Ta$_{4}$OsFe$_{3}$ (space group P4/mmm) by PET-OMat-S (machine-learned potential) => formation energy from the elements -0.21 eV per atom
VNbO$_{4}$ (space group P2$_{1}$/m) by AM05 (remark: doubtful: it includes the strain energy of another functional's geometry) => formation energy from the elements -2.45 eV per atom
CdCu2O3 (space group Pmmn) by r²SCAN => formation energy from the elements -0.88 eV per atom
La$_{6}$GePb$_{2}$ (space group Amm2) by vdW-DF3-opt2 (remark: doubtful: it includes the strain energy of another functional's geometry) => formation energy from the elements -0.55 eV per atom
Ba$_{2}$NiPtS$_{6}$ (space group P3m1) by WC (remark: doubtful: it includes the strain energy of another functional's geometry) => formation energy from the elements -1.02 eV per atom
In$_{2}$Ge$_{2}$O$_{7}$ (space group P4$_{3}$2$_{1}$2) by GGA-PBEsol => formation energy from the elements -1.65 eV per atom
Pb$_{3}$Zn$_{3}$S$_{2}$Se$_{4}$ (space group P$\bar{3}$m1) by r²SCAN => formation energy from the elements -0.56 eV per atom
CoPt4 (space group I4/mmm) by MACE-MPA-0 (machine-learned potential) => formation energy from the elements -0.07 eV per atom
AgCu6Ge (space group P-6m2) by SevenNet-l3i5 (machine-learned potential) => formation energy from the elements 0.05 eV per atom
Ag$_{4}$SiCSe$_{6}$ (space group Pm) by LDA (remark: doubtful: it relaxed to a cell whose proportions differ from the given one's by over 8%) => formation energy from the elements 0.21 eV per atom
AgCu$_{8}$ (space group R$\bar{3}$) by PET-OMat-S (machine-learned potential) => formation energy from the elements 0.05 eV per atom
Co2PtNi3 (space group R-3m) by MACE-MPA-0 (machine-learned potential) => formation energy from the elements -0.04 eV per atom
Fe5CoNi2 (space group I4/mmm) by r²SCAN (remark: doubtful: it includes the strain energy of another functional's geometry) => formation energy from the elements -0.03 eV per atom
ZnPd$_{2}$In (space group Fm$\bar{3}$m) by HSE => formation energy from the elements -0.71 eV per atom
Ga2Al2NSb3 (space group C2) by LDA (remark: doubtful: it includes the strain energy of another functional's geometry) => formation energy from the elements -0.23 eV per atom
SrPd$_{2}$In (space group R$\bar{3}$m) by WC (remark: doubtful: it includes the strain energy of another functional's geometry) => formation energy from the elements -0.64 eV per atom
Ag4InGaB2S8 (space group C2) by LDA (remark: doubtful: it includes the strain energy of another functional's geometry) => formation energy from the elements -0.42 eV per atom
Mn$_{2}$Al$_{3}$Ga$_{3}$ (space group P2/m) by GGA-PBEsol => formation energy from the elements -0.13 eV per atom
Si$_{5}$C$_{3}$Ge$_{2}$ (space group P3m1) by PET-MAD-S 1.6 (machine-learned potential) => formation energy from the elements 0.25 eV per atom
Hf2Ti7C6 (space group P1) by r²SCAN => formation energy from the elements -0.89 eV per atom
Ba$_{2}$PbBr$_{3}$I$_{3}$ (space group P3) by HSE => formation energy from the elements -1.83 eV per atom
SrAuGa$_{6}$ (space group P4/mmm) by MS-PBEl => formation energy from the elements -0.40 eV per atom
BaNiCu$_{2}$ (space group R3m) by GGA-PBEsol => formation energy from the elements -0.01 eV per atom
Pb$_{5}$Ge$_{6}$C (space group Pm) by LDA (remark: doubtful: it includes the strain energy of another functional's geometry) => formation energy from the elements 0.37 eV per atom
Ti$_{5}$Mo$_{3}$ (space group P4/mmm) by BEEF-vdW (remark: doubtful: it includes the strain energy of another functional's geometry) => formation energy from the elements -0.04 eV per atom
Ni$_{2}$TeSe$_{3}$ (space group R$\bar{3}$m) by MACE-MPA-0 (machine-learned potential) (remark: doubtful: it includes the strain energy of another functional's geometry) => formation energy from the elements -0.24 eV per atom
Hf$_{3}$PN (space group Cmcm) by optB88-vdW (remark: doubtful: it includes the strain energy of another functional's geometry) => formation energy from the elements -1.43 eV per atom
Y$_{2}$Pt$_{6}$B (space group Fm$\bar{3}$m) by GGA-PBEsol => formation energy from the elements -0.98 eV per atom
V$_{6}$CrOsRu$_{4}$ (space group Immm) by GGA-PBEsol => formation energy from the elements -0.26 eV per atom
Na$_{2}$H$_{4}$InO$_{4}$I (space group P4/nmm) by SevenNet-l3i5+D3(BJ) (machine-learned potential) => formation energy from the elements -1.34 eV per atom
MoTlCl$_{6}$ (space group Fm$\bar{3}$m) by LAK (remark: doubtful: it includes the strain energy of another functional's geometry) => formation energy from the elements -1.09 eV per atom
MgNi$_{2}$Al (space group P6$_{3}$/mmc) by MACE-MPA-0 (machine-learned potential) => formation energy from the elements -0.36 eV per atom